Relaxed structures from a DFT study of the aqueous cleavage of the Ga-O bond of Ga(OH)2(H2O)-OIn(OH)2(H2O) (a cluster model of an oxide of In, Ga, Zn or Sn, such as IGZO or ITO) by H2O2 (keeping its O-O bond); 3 further explicit waters

They can include metastable forms and fragments. Learned potentials proposed many of the starting structures.

An intermediate (1 Ga, 16 H, 1 In and 12 O atoms, singlet), relaxed in B3LYP-D4 in a continuum of water:
30
pbc="F F F"
O -0.828 -2.515 -1.261
In -0.956 -0.247 -0.917
O -1.814 1.402 2.356
O -2.431 -0.671 0.777
O 0.502 -0.731 0.652
Ga 1.626 0.453 1.602
O 3.263 -0.284 1.989
O -0.924 1.91 -0.188
O 0.681 0.93 3.123
O 2.455 1.558 -0.744
O 1.676 1.944 0.43
O -2.614 -0.035 -2.152
O 1.525 -2.361 -2.529
O 0.737 0.158 -2.149
H 0.039 -2.66 -1.736
H -2.361 1.852 3.016
H -3.352 -0.617 0.475
H 0.042 2.098 -0.013
H 3.778 -0.433 1.182
H -1.346 1.938 0.705
H 1.365 -1.376 -2.448
H 1.143 1.584 3.669
H -1.521 -2.832 -1.863
H -2.325 0.041 1.467
H 1.785 1.052 -1.311
H -2.318 0.063 -3.069
H 2.295 -2.545 -1.969
H -0.905 1.275 2.756
H 0.475 0.611 -2.965
H 0.31 -1.56 1.116

The products' complex (1 Ga, 16 H, 1 In and 12 O atoms, singlet), relaxed in B3LYP-D4 in a continuum of water:
30
pbc="F F F"
O -1.225 -3.222 -1.496
In -0.29 -1.099 -1.399
O 0.567 0.984 -1.301
O -1.728 -0.449 0.208
O 1.028 -1.871 0.015
Ga 0.647 1.275 2.437
O -0.304 2.784 1.901
O -0.521 -0.178 2.509
O 1.513 1.383 4.065
O 2.602 -0.144 1.161
O 1.86 1.099 0.982
O -1.592 -0.68 -2.947
O 1.297 -1.725 -2.997
O -1.641 2.253 -0.32
H -2.173 -3.224 -1.71
H -0.204 1.578 -1.12
H -1.941 0.494 0.014
H -1.266 -0.411 1.109
H -0.789 3.193 2.633
H -0.078 -0.988 2.802
H 2.215 -1.595 -2.705
H 2.198 2.067 4.058
H -1.146 -3.71 -0.659
H 1.12 1.046 -0.458
H -1.214 2.554 0.536
H -1.491 0.249 -3.199
H 1.214 -1.222 -3.825
H 2.004 -0.826 0.703
H -2.21 2.974 -0.623
H 1.549 -2.589 -0.374

The reactants' complex (1 Ga, 16 H, 1 In and 12 O atoms, singlet), relaxed in B3LYP-D4 in a continuum of water:
30
pbc="F F F"
O -1.303 1.495 0.112
In 0.696 0.492 0.58
O 1.699 2.272 1.074
O 1.16 0.987 -1.61
O -0.075 -1.328 -0.398
Ga -1.456 -1.434 -1.696
O -1.221 -2.817 -2.885
O -3.106 -1.594 -0.855
O -1.285 0.31 -2.354
O -2.51 -0.957 2.331
O -3.122 -0.131 1.316
O -0.017 -0.248 2.415
O 2.673 -0.645 0.615
O 4.216 1.487 1.002
H -1.995 0.996 0.621
H 1.392 2.593 1.935
H 1.378 1.926 -1.724
H 0.305 0.833 -2.105
H -0.351 -2.78 -3.309
H -3.39 -2.515 -0.756
H 0.125 0.4 3.121
H -1.774 0.488 -3.171
H -1.49 1.284 -0.837
H -3.157 -0.745 0.513
H 3.312 1.916 1.112
H -1.538 -0.647 2.343
H 3.403 0.028 0.738
H 4.633 1.525 1.876
H 2.862 -1.11 -0.215
H -0.064 -2.082 0.211
